DFT results

Calculations on Zr_Hf-La_Hf in baddeleyite-type hafnia (charge +2, spin 3/2, about C1 symmetry, nucleus: Hf with 7 O at 2.00 to 2.30 Å, 7.45 Å from the atom with the most spin) with DD-PBE0 on HSE06 geometries (remark: the isotropic part lacks core polarization) yield an isotropic hyperfine coupling constant of ¹⁷⁷Hf of -7.58 MHz and a dipolar ¹⁷⁷Hf hyperfine coupling constant T (A∥ = a_iso + 2T) of 0.41 MHz.